DFT results

Task: estimate the PBEsol ΔSCF on r²SCAN+rVV10 geometries result for a surface Zn atom (bonded to 2 O and 2 F, and to O of the adsorbate; 1.0 Å below the adsorbate-free surface's top heavy atom) beside intact adsorbed RuO4 on fluorinated wurtzite ZnO(10-10), with 11.9 F per nm² (coverage 0.75 per nm²) (remark: its lab check passed, but had no case like this; the surface is metastable, as it has a lower form).
Answer: binding energy offset of the zinc 2p3/2 photoemission peak from the substrate's own peak 0.11 eV